Compound  System  Theory  Result
AlMe2Cl adsorbed on α-quartz SiO2(0001) with 9.7 geminal silanols per nm²  molecularly adsorbed at 0.70 per nm²  r2SCAN+rVV10  net Bader charge on the adsorbate 0.06 e; vacuum level shift on adsorption 0.38 eV
ring-closed C(C(C)(CH3))CHCC(C)CHCH adsorbed on ruthenium (10-11)  -  rev-vdW-DF2  net Bader charge on the adsorbate -1.50 e; work function change on adsorption (one adsorbate per 1.59 nm²) -0.55 eV; highest harmonic wavenumber of the adsorbate 3082 cm-1
F adatom on the Mo(110) surface with an initial B areal density of 23.2 nm⁻²  1.12 nm² of surface per periodic cell  rev-vdW-DF2  net Bader charge on the adsorbate -0.82 e; work function change on adsorption 0.07 eV; highest harmonic wavenumber of the adsorbate 709 cm-1
hydrogen adatom on hydrogen-precovered rhodium (111) (13.9 × 10¹⁴ preadsorbed atoms/cm²)  1.01 nm² of surface per periodic cell  rev-vdW-DF2  net Bader charge on the adsorbate -0.14 e; work function change on adsorption -0.01 eV; highest harmonic wavenumber of the adsorbate 1157 cm-1